Computed values

With HSE06, we obtain for Cd$_{5}$HgS$_{3}$Se$_{3}$ (Cm) (remark: doubtful: it includes the strain energy of another functional's geometry) an excess enthalpy over a mechanical mixture of R3m Hg$_{2}$SSe and R3m Cd$_{2}$SSe of 3.793 meV atom⁻¹.